Simulation summary

KCa(NH₂)₃ in P2₁/c by r²SCAN → mean phonon frequency (K) 101 cm-1, mean phonon frequency (Ca) 206 cm-1, mean phonon frequency (N) 406 cm-1, mean phonon frequency (H) 1547 cm-1
Ag2Cu2O3 in I41/amd by r²SCAN → isochoric specific heat at 298 K 0.369 J/(g K)
Ti₂MnPt in P4/mmm by r²SCAN → plasma energy 4.7 eV, root mean square Fermi speed 0.43 ×10⁶ m/s, states of both spins at Fermi level 0.64 per eV per atom, electron phonon coupling lambda 0.51, transport electron phonon coupling 0.56, phonon energy below which half of the transport coupling lies 10 meV
SrTiSi₂O₇ in Cmcm by r²SCAN → strongest Raman line 910 cm-1, strongest Raman line percent of area 31, strongest Raman line efficiency 97 ×10⁻⁹ per cm per sr, total Raman efficiency 310 ×10⁻⁹ per cm per sr, mean electronic permittivity 3.08